amorphous HfO2 with 6.7 OH per nm², surface O atom (bonded to 3 Hf; 3.9 Å below the adsorbate-free surface's top heavy atom) beside intact adsorbed Si(OEt)4, coverage 0.84 per nm² by HSE06 ΔSCF on r²SCAN+rVV10 geometries (remark: its lab check passed, but had no case like this; one small patch, and a learned potential made the glass; a bond of the surface opens) -> O 1s BE (vs. E$_{vac}$ of the adsorbate-free surface, one-point calibration to experiment) 534.10 eV, O 1s core-level shift with respect to the substrate line -0.25 eV
dehydrated a-SiO$_{2}$ (strained, exposed Si sites, 1.4 free OH nm⁻²), O atom (bonded to C, and to Si of the surface) of intact adsorbed acetone, θ = 0.69 nm⁻² by HSE06 ΔSCF on r²SCAN+rVV10 geometries (remark: its lab check passed, but had no case like this; one small patch, and a learned potential made the glass; the surface is metastable, as it has a lower form; at best metastable, as a reacted form is lower; less sure, as electrons probably drifted into a level that the hole pulls down) -> O 1s BE (vs. E$_{vac}$ of the adsorbate-free surface, one-point calibration to experiment) 540.38 eV, O 1s core-level shift with respect to the substrate line 2.22 eV
hydroxylated α-Al$_{2}$O$_{3}$(0001) slab carrying 15.3 bridging OH groups per square nanometer of surface, surface O atom (bonded to H and 2 Al, and to Sn of the adsorbate; donating 2 H bonds to O; level with the adsorbate-free surface's top heavy atom) beside intact adsorbed SnF4, θ = 0.73 nm⁻² by r²SCAN ΔSCF on r²SCAN+rVV10 geometries (remark: its lab check passed, but had no case like this; at best metastable, as a reacted form is lower; a bond of the surface opens) -> O 1s BE (vs. E$_{vac}$ of the adsorbate-free surface, one-point calibration to experiment) 536.17 eV, O 1s core-level shift with respect to the substrate line 1.93 eV, O 1s core-level shift excluding final-state screening, relative to the same line of the substrate 1.51 eV, final-state (screening) contribution to the O 1s binding energy shift from the substrate line 0.42 eV
amorphous InGaZnO$_{4}$ with 6.9 OH groups/nm², surface O atom (bonded to 3 Ga; 4.1 Å below the adsorbate-free surface's top heavy atom) beside intact adsorbed AlCl3, θ = 0.86 nm⁻² by PBEsol ΔSCF on r²SCAN+rVV10 geometries (remark: its lab check passed, but had no case like this; one small patch, and a learned potential made the glass; the surface is metastable, as it has a lower form; a bond of the surface opens) -> O 1s BE (vs. E$_{vac}$ of the adsorbate-free surface, one-point calibration to experiment) 535.65 eV, O 1s core-level shift with respect to the substrate line 1.00 eV